DFT results

Q: What does r²SCAN+rVV10 give for non-crystalline In–Sn–O (29.4 at.% In, 8.8 at.% Sn and 61.8 at.% O) (remark: a learned potential made the glass)?
A: The Cahill-Pohl lower limit to the thermal conductivity at 300 K is 0.89 W m⁻¹ K⁻¹, the Cahill–Pohl κ_min(T → ∞) is 0.99 W m⁻¹ K⁻¹, the longitudinal sound velocity is 4.97 km s⁻¹ and the transverse sound velocity is 2.48 km s⁻¹.

Task: estimate the r²SCAN+rVV10 result for non-crystalline BCN:H (20 at.% B, 27 at.% C, 18 at.% N and 35 at.% H, 2.820 g/cc) (remark: a learned potential made the glass; the glass is under strong stress).
Answer: Cahill-Pohl lower limit to the thermal conductivity at 300 K 2.1 W m⁻¹ K⁻¹, Cahill–Pohl κ_min(T → ∞) 5.8 W m⁻¹ K⁻¹, longitudinal sound velocity 14.2 km s⁻¹ and transverse sound velocity 7.90 km s⁻¹

Q: What does r²SCAN+rVV10 give for non-crystalline Hf–Al–Zr–O–N (14.2 at.% Hf, 13.8 at.% Al, 11.4 at.% Zr, 37.5 at.% O and 23 at.% N) (remark: a learned potential made the glass)?
A: The Cahill-Pohl lower limit to the thermal conductivity at 300 K is 1.1 W m⁻¹ K⁻¹, the Cahill–Pohl κ_min(T → ∞) is 1.2 W m⁻¹ K⁻¹, the longitudinal sound velocity is 5.70 km s⁻¹ and the transverse sound velocity is 3.01 km s⁻¹.

Task: estimate the r²SCAN+rVV10 result for non-crystalline SbSeS (atomic ratio Sb:Se:S = 40:28:32) (remark: a learned potential made the glass; its conductivities tend to be high).
Answer: Cahill-Pohl lower limit to the thermal conductivity at 300 K 0.28 W m⁻¹ K⁻¹, Cahill–Pohl κ_min(T → ∞) 0.29 W m⁻¹ K⁻¹, longitudinal sound velocity 2.36 km s⁻¹ and transverse sound velocity 1.27 km s⁻¹

Task: estimate the r²SCAN+rVV10 result for non-crystalline GeTeSe (atomic ratio Ge:Te:Se = 15:45:40) (remark: a learned potential made the glass; its conductivities tend to be high).
Answer: Cahill-Pohl lower limit to the thermal conductivity at 300 K 0.23 W m⁻¹ K⁻¹, Cahill–Pohl κ_min(T → ∞) 0.24 W m⁻¹ K⁻¹, longitudinal sound velocity 2.12 km s⁻¹ and transverse sound velocity 1.13 km s⁻¹

Task: estimate the r²SCAN+rVV10 result for non-crystalline SiC₀.₆₆₇ (2.417 g/cc) (remark: a learned potential made the glass).
Answer: Cahill-Pohl lower limit to the thermal conductivity at 300 K 1.3 W m⁻¹ K⁻¹, Cahill–Pohl κ_min(T → ∞) 1.8 W m⁻¹ K⁻¹, longitudinal sound velocity 8.70 km s⁻¹ and transverse sound velocity 5.52 km s⁻¹

Q: What does r²SCAN+rVV10 give for amorphous Hf58La28Si8Ba6 oxynitride with 14% N (remark: a learned potential made the glass)?
A: The Cahill-Pohl lower limit to the thermal conductivity at 300 K is 0.78 W m⁻¹ K⁻¹, the Cahill–Pohl κ_min(T → ∞) is 0.85 W m⁻¹ K⁻¹, the longitudinal sound velocity is 4.50 km s⁻¹ and the transverse sound velocity is 2.28 km s⁻¹.

Task: estimate the r²SCAN+rVV10 result for non-crystalline AsSbSe (atomic ratio As:Sb:Se = 14:36:50) (remark: a learned potential made the glass; its conductivities tend to be high).
Answer: Cahill-Pohl lower limit to the thermal conductivity at 300 K 0.26 W m⁻¹ K⁻¹, Cahill–Pohl κ_min(T → ∞) 0.27 W m⁻¹ K⁻¹, longitudinal sound velocity 2.24 km s⁻¹ and transverse sound velocity 1.20 km s⁻¹

Q: What does r²SCAN+rVV10 give for non-crystalline Al–Hf–Si–O (20.2 at.% Al, 12.8 at.% Hf, 3.7 at.% Si and 63.3 at.% O) (remark: a learned potential made the glass)?
A: The Cahill-Pohl lower limit to the thermal conductivity at 300 K is 1.2 W m⁻¹ K⁻¹, the Cahill–Pohl κ_min(T → ∞) is 1.4 W m⁻¹ K⁻¹, the longitudinal sound velocity is 6.00 km s⁻¹ and the transverse sound velocity is 3.22 km s⁻¹.

Task: estimate the r²SCAN+rVV10 result for non-crystalline Zn–Te–O (6.8 at.% Zn, 28.8 at.% Te and 64.4 at.% O) (remark: a learned potential made the glass).
Answer: Cahill-Pohl lower limit to the thermal conductivity at 300 K 0.60 W m⁻¹ K⁻¹, Cahill–Pohl κ_min(T → ∞) 0.63 W m⁻¹ K⁻¹, longitudinal sound velocity 3.30 km s⁻¹ and transverse sound velocity 1.84 km s⁻¹

Task: estimate the r²SCAN+rVV10 result for non-crystalline Sn–Ga–Zn–O (27.4 at.% Sn, 4.6 at.% Ga, 3.2 at.% Zn and 64.9 at.% O) (remark: a learned potential made the glass).
Answer: Cahill-Pohl lower limit to the thermal conductivity at 300 K 0.99 W m⁻¹ K⁻¹, Cahill–Pohl κ_min(T → ∞) 1.1 W m⁻¹ K⁻¹, longitudinal sound velocity 5.36 km s⁻¹ and transverse sound velocity 2.75 km s⁻¹

Q: What does r²SCAN+rVV10 give for amorphous As30Ge18Te52 (remark: a learned potential made the glass; its conductivities tend to be high)?
A: The Cahill-Pohl lower limit to the thermal conductivity at 300 K is 0.25 W m⁻¹ K⁻¹, the Cahill–Pohl κ_min(T → ∞) is 0.26 W m⁻¹ K⁻¹, the longitudinal sound velocity is 2.25 km s⁻¹ and the transverse sound velocity is 1.23 km s⁻¹.